| crystal | symmetry | case | method | calculated E_gap [eV] | experiment |
|---|---|---|---|---|---|
| ordered Mg₀.₅Zn₀.₅O | P4/nmm | 2 + 2 superlattice | evGW@r2SCAN | 5.1 | Mg0.5Zn0.5O (alloy): band gap 4.5 eV (film, metastable solid solution) |
| Al₄ZnAs₄S | R3m | +1.6% biaxial strain in the (0001) plane | HLE17 | 2.1 | - |